DFT results

We ran r²SCAN with HSE06 band edges on a missing sodium atom in PrNaO2 in I4_1/amd (remark: further charges may be stable; 4f levels left out) and found that its (-1/0) CTL above the VBM is 0.69 eV and its (-1/0) CTL below the CBM is 4.05 eV.